Calculated properties

At the optB88-vdW//rev-vdW-DF2 level, SiF3CH3* → CH3* + SiF3* on Mo(110) (remark: not checked against measurements) shows a surface reaction energy ΔE, each adsorbate in its own cell of -0.95 eV.
At the RPBE//rev-vdW-DF2 level, the reaction Ru(acac)2* + O* → Ru(acac)* + CH3C(O)2CHC(CH3)O* on Ru(10-15) (acac: acetylacetonate) (remark: this method puts whole depositions too far uphill) shows a surface reaction energy ΔE, each adsorbate in its own cell of 0.85 eV.